Computed values

According to r2SCAN ΔSCF, a Zn atom (neighbours O at 1.93, 1.99 and 2.09 Å; H at 1.68 Å; nearest metal Ga at 3.09 Å; 1.68 Å from the defect) at interstitial H (charge -1; as H on metal; nearest metals Zn at 1.7 Å, Ga at 1.7 Å, Zn at 2.7 Å, Ga at 3.2 Å and Ga at 3.2 Å) in amorphous form of InGaZnO4 (remark: not checked against measurements; a learned potential made the glass; usually not the lowest form at this charge; without the cell's charged background, about 0.2 eV higher per unit of positive charge) has an E_B(Zn 2p) − ⟨E_B(Zn 2p, defect-free film)⟩ of -0.02 eV.